r2SCAN predicts that an O atom (bonded to 2 Ga and 1 Zn; 2.96 Å from the defect) at an O vacancy holding one H (charge -1; as H on metal; the missing O was bonded to 1 Ga and 2 Zn; nearest metals Zn at 1.9 Å, Ga at 2.0 Å, Zn at 2.1 Å, Ga at 2.6 Å and Zn at 2.9 Å) in non-crystalline InGaZnO4 (remark: such values missed their lab check; a learned potential made the glass; metals trap two of the electrons, and in HSE06 such forms are almost never as stable as charge +1; includes a lasting rearrangement of the glass) has a ¹⁷O quadrupole coupling constant (C_Q) of 4.97 MHz and an asymmetry parameter η of the electric field gradient tensor of 0.34.